We ran r2SCAN+U shifted to the HSE06 gap on MnCoO3 [R-3] and found that its long-wavelength refractive index is 2.59, its high-frequency dielectric constant is 6.69, its index of refraction at 589 nm is 2.91, its birefringence in the long-wavelength limit is 0.095, its birefringence at 589 nm is 0.198 and its photon energy hν at the 1 per micron onset of direct absorption is 2.35 eV.